First-principles data

UTlCl4 (space group C2/c) was studied in r2SCAN+U, where its electron mass (along c) equals 0.11 m_e.
Cu2EuKF8 (space group I422) was studied in r2SCAN meta-GGA, where its electron mass (in the ab plane) equals 18 m_e.